Computed values

DFT (PBEsol) predicts that CdS [P6₃mc, hexagonal] (lattice parameters set to CdSe values) has a hole conductivity effective mass (directional harmonic mean) of 0.294 m₀. As measured, unstrained CdS (P63mc) has a hole mass of 0.8 m_e (300 K).